rVV10 gives beta-KrF2 (P4_2/mnm, no. 136) (at 0.5 GPa) (remark: without LO-TO splitting) a highest Γ-point phonon frequency of 498 cm-1.

r²SCAN predicts that monoclinic Al2InN3 (Cc, no. 9) (remark: without LO-TO splitting) has a highest Γ-point phonon frequency of 737 cm-1.

PET-OMAD-S (machine-learned potential) gives monoclinic PbGeSn2S3Se (Pm, no. 6) (remark: without LO-TO splitting) a highest Γ-point phonon frequency of 223 cm-1.

GGA-PBEsol predicts that cubic AlRhTiMg (F-43m, no. 216) (on the lattice of MgTiRhGa) (remark: without LO-TO splitting) has a highest Γ-point phonon frequency of 374 cm-1.

rVV10 gives tetragonal CuH2N (P-42_1m, no. 113) (remark: without LO-TO splitting) a highest Γ-point phonon frequency of 3292 cm-1.

PET-OMAD-S+D3(BJ) (machine-learned potential) gives orthorhombic GeTiO4 (Cmmm, no. 65) (remark: without LO-TO splitting) a highest Γ-point phonon frequency of 806 cm-1.

r2SCAN+D3(BJ) predicts that monoclinic As4S5 (P2_1/m, no. 11) (remark: without LO-TO splitting) has a highest Γ-point phonon frequency of 382 cm-1.

PET-OMat-S (machine-learned potential) predicts that Hg2Zn2STe3 (Pm) (remark: without LO-TO splitting) has a highest Γ-point phonon frequency of 221 cm-1.

GGA-PBEsol gives Ga4Se3S5 (P1) (-2.4% biaxial strain in the (001) plane) (remark: without LO-TO splitting) a highest Γ-point phonon frequency of 387 cm-1.

r²SCAN gives Li2H4O2BrI (Pmm2) (+1% uniaxial strain along [001], other dimensions held) (remark: without LO-TO splitting) a highest Γ-point phonon frequency of 3609 cm-1.

SevenNet-l3i5 (machine-learned potential) gives hexagonal InTi5 (P-62m, no. 189) (-1% biaxial strain in the (0001) plane) (remark: without LO-TO splitting) a highest Γ-point phonon frequency of 191 cm-1.

HSE predicts that Ag2CdGeS4 (I-42m) (-2% uniaxial strain along [100]) (remark: without LO-TO splitting) has a highest Γ-point phonon frequency of 384 cm-1.